Simulation summary

a-InGaZnO$_4$ (low density, 5.24 g/cc), In atom (bonded to 5 O at 2.05 to 2.23 Å), defect-free, quenched sample 3 by HSE06 on r²SCAN geometries (remark: such values missed their lab check, which had only other elements; a learned potential made the glass) → quadrupole coupling C_Q of ¹¹⁵In -281 MHz
amorphous SiO$_2$ surface with an OH density of 4.1 nm⁻², reaction O-H* + WCl5 → O-WCl4* + HCl at a full inhibitor layer of bis(dimethylamino)dimethylsilane (bound by SiMe2(NMe2)2 + H* → SiC4H12N* + C2H7N; 2.1 per nm²), less one molecule per cell,, 1.45 nm² cell, gas at 10 Pa by transition-state theory on r²SCAN+rVV10 (remark: not checked against measurements; one patch of a glass that a learned potential made; the reference layer relaxed to a lower form; the slab has a lower form; with estimated vibrations) → log10 of the net rate per site in s⁻¹, ignoring competing reactions (250 °C) -1.6, log10 of the net rate per site in s⁻¹, ignoring competing reactions (400 °C) -1.4, log10 of the net rate per site in s⁻¹, ignoring competing reactions (550 °C) -1.2